First-principles data

PdSn$_2$ (Fm$\bar{3}$m, cubic) by DFT (r2SCAN) → density of states within about 0.2 eV of the Fermi level 0.363 states/eV per atom, mean Fermi velocity 10.20 10⁵ m/s, shear modulus (Hill average) 22.88 GPa, Young's modulus (Hill average) 63.30 GPa, elastic constant C11 123.3 GPa, elastic constant C12 74.28 GPa
La6Al2NO (Fm-3m) by DFT-LDA (remark: doubtful) → density of states within about 0.2 eV of the Fermi level 0.554 states/eV per atom
AuPdZr$_4$ (I422, tetragonal) by BLYP → density of states within about 0.2 eV of the Fermi level 1.172 states/eV per atom
AgMoRu (I4mm, tetragonal) by DFT-LDA → density of states within about 0.2 eV of the Fermi level 0.725 states/eV per atom, mean Fermi velocity 4.338 10⁵ m/s
Lu2S (P4/nmm) by DFT (r2SCAN) → density of states within about 0.2 eV of the Fermi level 0.541 states/eV per atom, Drude plasma energy (mean over directions) 3.033 eV, Drude plasma energy (in the basal plane) 2.944 eV, Drude plasma energy (along c) 3.204 eV, resistivity times mean free path, ρλ (mean over directions) 23.20 10⁻¹⁶ Ω m², resistivity times mean free path, ρλ (in the basal plane) 24.85 10⁻¹⁶ Ω m²
Mo2CrMn3 (R-3m), -0.5% biaxial strain in the (0001) plane by BLYP → density of states within about 0.2 eV of the Fermi level 1.579 states/eV per atom, energy relative to the unstrained cell 0.827 meV/atom, mean in-plane stress, positive in tension -1.803 GPa
RhSn2 (I4/mcm) by DFT (PBEsol) → density of states within about 0.2 eV of the Fermi level 0.384 states/eV per atom, Drude plasma energy (mean over directions) 4.952 eV, Drude plasma energy (in the basal plane) 5.319 eV, Drude plasma energy (along c) 4.120 eV, resistivity times mean free path, ρλ (mean over directions) 15.10 10⁻¹⁶ Ω m², resistivity times mean free path, ρλ (in the basal plane) 13.45 10⁻¹⁶ Ω m²
FeRh$_2$Ta$_3$ (P4/mmm, tetragonal) by DFT-LDA → density of states within about 0.2 eV of the Fermi level 0.985 states/eV per atom
AuBaSn (P6$_3$/mmc, hexagonal), +0.75% biaxial strain in the (11-20) plane by hybrid DFT (HSE06) → density of states within about 0.2 eV of the Fermi level 0.808 states/eV per atom, energy relative to the unstrained cell 0.394 meV/atom, mean in-plane stress, positive in tension 0.295 GPa
As$_2$AuGe (C2/m, monoclinic), +1.5% biaxial strain in the (010) plane, other dimensions held by DFT-LDA → density of states within about 0.2 eV of the Fermi level 0.354 states/eV per atom, mean Fermi velocity 8.741 10⁵ m/s
CGe$_3$PbSi$_3$ (Amm2, orthorhombic), +2.25% biaxial strain in the (010) plane by DFT (PBEsol) → density of states within about 0.2 eV of the Fermi level 0.291 states/eV per atom, energy relative to the unstrained cell 4.107 meV/atom, mean in-plane stress, positive in tension 1.621 GPa
rutile WO2 (P42/mnm), -1% biaxial strain in the (100) plane by WC → density of states within about 0.2 eV of the Fermi level 0.235 states/eV per atom, energy relative to the unstrained cell 2.675 meV/atom, mean in-plane stress, positive in tension -3.857 GPa
Hf6N2O (P-31m), at 7.5 GPa by DFT (r2SCAN) → density of states within about 0.2 eV of the Fermi level 0.622 states/eV per atom
Pd6Te3Se (R3) by DFT (r2SCAN) → density of states within about 0.2 eV of the Fermi level 0.323 states/eV per atom
NiSnTi (P6$_3$/mmc, hexagonal) by DFT (r2SCAN) → density of states within about 0.2 eV of the Fermi level 0.886 states/eV per atom, Drude plasma energy (mean over directions) 4.212 eV, Drude plasma energy (in the basal plane) 2.674 eV, Drude plasma energy (along c) 6.239 eV, resistivity times mean free path, ρλ (mean over directions) 9.399 10⁻¹⁶ Ω m², resistivity times mean free path, ρλ (in the basal plane) 26.47 10⁻¹⁶ Ω m²
PtAuAl2 (Fm-3m) by hybrid DFT (HSE06) → density of states within about 0.2 eV of the Fermi level 0.180 states/eV per atom, mean Fermi velocity 14.81 10⁵ m/s